Formula	Space group	Functional	Superconducting transition temperature from anisotropic Eliashberg theory [K]
Nb2Ti3C3N2	R-3m	anisotropic Eliashberg theory in PBEsol	7.0
B1 indium monoselenide	-	anisotropic Eliashberg theory in PBEsol	7.4